DFT results

formula & symmetry & system & theory & remark & result & experiment \\
\hline
Al$_{3}$CuLa & I4mm & (100)-oriented surface, 6.5 Å film & PBE & - & electronic DOS in a window of about ±0.2 eV centered on the Fermi energy 0.637 states/eV per atom & - \\
AuAg3 & P63/mmc & (0001) surface, 9.4 Å film & revPBE & doubtful: it includes the strain energy of another functional's geometry & E$_{surf}$ 0.50 J/m^2 & - \\
willemite-II silicon nitride & - & - & HSE03 & - & computed largest eigenvalue gap in the neighborhood of the Fermi level 5.283 eV; computed gap between the highest occupied and lowest unoccupied levels 5.283 eV & Si3N4 (amorphous): band gap 5.0 eV (298 K) \\
Zn3In2S6 & P3m1 & Cu substituting for Zn (site 3 of 3), 1 in 9 & PET-OMat-S+D3(BJ) (machine-learned potential) & - & ΔE$_{sub}$ 0.67 eV & - \\
Zr$_{2}$HfN$_{3}$ & I4/mmm & (001)-oriented surface, 20.4 Å film & PBE & doubtful: it includes the strain energy of another functional's geometry & E$_{surf}$ 1.38 J/m^2 & - \\
Zn$_{2}$SSe & P3m1 & - & HSE06@PBE & - & computed direct band gap 2.626 eV & - \\
TiSe (titanium monoselenide) & Pnma & (001)-oriented surface, 9.3 Å film & PBE & doubtful: it includes the strain energy of another functional's geometry & E$_{surf}$ 1.10 J/m^2 & - \\
W$_{3}$Mn & Fm$\bar{3}$m & - & PBEsol & doubtful & ΔE$_{mix}$ vs. Im$\bar{3}$m W and Im$\bar{3}$m Mn 98.47 meV/atom & - \\
anti-rutile dititanium nitride & - & (001)-oriented surface, 7.5 Å film & rVV10 & - & electronic DOS in a window of about ±0.2 eV centered on the Fermi energy 1.034 states/eV per atom & - \\
Mg2ZnO3 & P-3m1 & - & HSEsol & - & computed largest eigenvalue gap in the neighborhood of the Fermi level 3.883 eV; computed gap between the highest occupied and lowest unoccupied levels 3.883 eV & - \\
In2GaAlN4 & Pm & neutral hydrogen interstitial, relative to the pure elements, supercell of 32 atoms & PBE & - & E$_{f}$ 1.43 eV & - \\
Ru$_{2}$LaKO$_{6}$ & Amm2 & Ta$_\text{Ru}$ center, 1 in 6 & PBE0 & - & computed largest eigenvalue gap in the neighborhood of the Fermi level 1.191 eV; computed gap between the highest occupied and lowest unoccupied levels 1.191 eV; largest on-site spin moment 1.164 μB & - \\